Computed values

- LiNbO3-type lithium tantalate, Cl_{i}: DD-RSH-CAM (remark: the guest may have taken a host atom's site) shortest Cl–O separation, defect charge +3 1.57 Å, shortest Cl–O separation, defect charge +1 1.64 Å
- ZrO2 in P42/nmc, interstitial Cl: DD-RSH-CAM (remark: this charge state isn't settled) shortest Cl–O separation, defect charge +5 1.48 Å, shortest Cl–O separation, defect charge +3 1.60 Å, shortest Cl–O separation, defect charge +1 1.77 Å, shortest Cl–O separation, defect charge -1 2.46 Å
- hafnium silicate in I4_1/amd, Cl_{i}: r2SCAN (remark: this charge state isn't settled) shortest Cl–O separation, defect charge +4 1.52 Å, shortest Cl–O separation, defect charge +1 1.84 Å, shortest Cl–O separation, defect charge 0 2.10 Å, shortest Cl–Si separation, defect charge -1 2.22 Å